Computed values

According to HSE06, CoZnS2 (P-4m2, No. 115) has a calculated energy gap of 3.36 eV.

According to r2SCAN+D4, Th2Te5 (C2/m, No. 12) has a shear elastic modulus of 20 GPa and a Young modulus of 50 GPa.

At the r²SCAN level, V2MnN3 (Cmcm, No. 63) shows a density of 6.30 g/cc, an energy relative to competing phases of 72 meV/atom, an atomization energy per atom of 5.52 eV per atom and a density of states at the Fermi energy of 0.12 per eV per atom.

According to r²SCAN, a (211) slab of cubic perovskite TiBaO3 (remark: may be polar) has an E_surf of 2.18 J/m².

At the r²SCAN level, a (10-12) slab of ReW2C3 (P6_3/mmc, No. 194) shows an E_surf of 3.67 J/m².

According to r²SCAN, Ni2FeS3 (P63/mcm) has an E_form of -0.46 eV per atom.

At the Boltzmann transport at a constant relaxation time (r2SCAN's bands fitted to HSE06's, with spin-orbit coupling) level, KHf2SbS6 (P-31m) (temperature: 600, bands: hse06, doping: 21) shows a S (n-type, 10²¹ cm⁻³, 600 K, constant τ) of -166 uV/K, an inertial (conductivity) effective mass at 10²¹ electrons/cm³ and 600 K of 2.28 m_0, a Fermi surface complexity factor at an electron concentration of 10²¹ cm⁻³ and 600 K of 1.9, a peak thermoelectric power factor (PF) for electrons at 600 K with a constant relaxation time of 10 fs of 34.1 μW/(cm K²), an n-type PF_max (best axis, 600 K, τ = 10 fs) of 50.9 μW/(cm K²) and an n-type PF_best/PF_worst at 600 K and the optimal doping for the best axis of 47.0.

Measurements on KIO3 (P1) find an optical gap of 4.02 eV (single crystal, 298 K, optical absorption edge). According to G0W0 with spin-orbit coupling, KIO3 (R3c, No. 161) has a calculated energy gap of 5.05 eV.

At the r²SCAN level, ScBeSi (I41md) shows a density of 3.00 g/cc, an energy relative to competing phases of 20 meV/atom, an atomization energy per atom of 4.77 eV per atom and a density of states at the Fermi energy of 0.40 per eV per atom.

At the r2SCAN+rVV10 level, BiTlPt2Ra6 (Pmn2_1, No. 31) shows an E_form of -0.67 eV per atom.

At the r2SCAN+rVV10 level, Al2SrGe2 (P-3m1, No. 164) shows a calculated energy gap of 0.00 eV.

According to r2SCAN+D4, WO5Se (P2_1/m, No. 11) has a bulk modulus B_0 of 61 GPa.

At the r²SCAN level, WLiN2 (P6_3/mmc, No. 194) shows a polarization contrast in reflectance at 633 nm of 1 points.

According to r²SCAN, WBi2Ba2K2TeO12 (P2/m, No. 10) has an E_form of -2.05 eV per atom.

At the r2SCAN+rVV10 level, the (10-11) surface of GaAlGeSiAs2 (P63mc) (remark: may be polar) shows an E_surf of 1.12 J/m².

At the r2SCAN+rVV10 level, a (10-11) slab of OsRe2 (P6_3/mmc, No. 194) shows an E_surf of 3.76 J/m².